When SiNF7 (space group R3m) is calculated with BSE on r2SCAN, the N K-edge linear dichroism is 18.13 Mb and the BSE core-exciton binding energy of the first N K-edge peak is 9.3 eV.
We ran BSE on r2SCAN on (NF3)(CF4) (space group Pc) and found that its N K-edge linear dichroism is 14.24 Mb and its BSE core-exciton binding energy of the first N K-edge peak is 10 eV.